Simulation summary

| compound | space group | method | result |
|---|---|---|---|
| HfTaNb2C4 | I-4m2 | RPBE | density of states within about 0.2 eV of the Fermi level 0.302 states/eV per atom |
| Pd2CuIn | P3m1 | optB88-vdW | density of states within about 0.2 eV of the Fermi level 0.477 states/eV per atom; mean Fermi velocity 5.627 10⁵ m/s |